Task: estimate the LAK result for F$_{6}$MoPb (space group I4/m, No. 87).
Answer: net moment 0.25 μB per atom

Q: What does LDA give for Ag2RuBr6 (space group R-3)?
A: The net moment is 0.11 μB per atom.

Task: estimate the HSE06 result for Co$_{2}$O$_{4}$PdSi (space group Fmm2, No. 42).
Answer: net moment 0.75 μB per atom

Q: What does WC give for CrPRu (space group Pnma, No. 62) (P = 7.5 GPa)?
A: The net moment is 0.00 μB per atom.

Task: estimate the HSE06 result for Mn5B6 (space group Cmmm) (spins ferromagnetic).
Answer: net moment 1.33 μB per atom

Q: What does GGA-PBEsol give for Co$_{7}$Fe$_{2}$Mn$_{5}$ (space group P4/mmm, No. 123)?
A: The net moment is 2.10 μB per atom.

Q: What does HSE06 give for Mn$_{4}$Pt$_{3}$ (space group R3, No. 146) (P = 15 GPa) (remark: not the ground state)?
A: The net moment is 2.47 μB per atom.

Task: estimate the r²SCAN result for Fe$_{7}$Pd$_{9}$ (space group I4/mmm, No. 139) (ε$_{biax}$ = +1% in the (110) plane, all other strains zero) (remark: not the ground state).
Answer: net moment 0.28 μB per atom

Task: estimate the SCAN+rVV10 result for AsCu$_{5}$Mn (space group P4/mmm, No. 123) (P = 5 GPa).
Answer: net moment 0.64 μB per atom

Task: estimate the LDA result for AlCFe$_{2}$Ru (space group P4/mmm, No. 123) (ferromagnetic alignment).
Answer: net moment 0.27 μB per atom

Task: estimate the HSE06 result for PuIn3 (space group P4/mmm) (+2.4% biaxial strain in the (001) plane, other dimensions held) (remark: not the ground state).
Answer: net moment 0.00 μB per atom

Q: What does GGA-PBEsol give for FeO$_{6}$Pb$_{2}$Ta (space group P4/mmm, No. 123) (-3.6% (110) biaxial strain) (remark: not the ground state)?
A: The net moment is 0.26 μB per atom.

Q: What does LDA give for VSn3S3Se5 (space group Pm)?
A: The net moment is 0.03 μB per atom.

Q: What does AK13 give for BaIrK$_{2}$O$_{4}$ (space group I-4m2, No. 119) (+1% (001) biaxial strain)?
A: The net moment is 0.00 μB per atom.

Task: estimate the vdW-DF result for CoPdPt$_{2}$ (space group P4/mmm, No. 123).
Answer: net moment 0.70 μB per atom

Q: What does r²SCAN give for GdGaO3 (space group Pm-3m)?
A: The net moment is 1.40 μB per atom.